* HZO (HfZrO$_{4}$) (Pc), Al dopant on a Hf site next to an Y dopant on a Zr site (Al$_\text{Hf}$–Y$_\text{Zr}$), polar orthorhombic phase, Hf and Zr in alternate (001) planes, charge -1, spin 1/2, about C1 symmetry, nucleus: Hf with 7 O at 2.02 to 2.37 Å, 2.37 Å from the atom with the most spin: HSE06 (remark: this charge is never the stable one; the isotropic part lacks core polarization) principal component of A(¹⁷⁷Hf) with the smallest absolute value -11.6 MHz, ¹⁷⁷Hf principal hyperfine coupling constant (middle by magnitude) -12.1 MHz, ¹⁷⁷Hf A-tensor eigenvalue of largest magnitude -12.9 MHz
* m-hafnia, La dopant on a Hf site next to a W dopant on a Hf site (La$_\text{Hf}$–W$_\text{Hf}$), charge 0, spin 1/2, about C1 symmetry, nucleus: Hf with 7 O at 2.04 to 2.39 Å, 3.47 Å from the atom with the most spin: HSE06 (remark: hardly checked against measurements for such a metal; the isotropic part lacks core polarization) principal component of A(¹⁷⁷Hf) with the smallest absolute value 6.16 MHz, ¹⁷⁷Hf principal hyperfine coupling constant (middle by magnitude) 6.69 MHz, ¹⁷⁷Hf A-tensor eigenvalue of largest magnitude 8.37 MHz
* zircon-type hafnium orthosilicate, Bi dopant on a Hf site (Bi$_\text{Hf}$), charge 0, spin 1/2, about D2d symmetry, nucleus: Hf with 8 O at 2.10 to 2.29 Å, 3.65 Å from the atom with the most spin, mean of 4 alike: HSE06 (remark: the isotropic part lacks core polarization) principal component of A(¹⁷⁷Hf) with the smallest absolute value -4.20 MHz, ¹⁷⁷Hf principal hyperfine coupling constant (middle by magnitude) -4.21 MHz, ¹⁷⁷Hf A-tensor eigenvalue of largest magnitude -4.68 MHz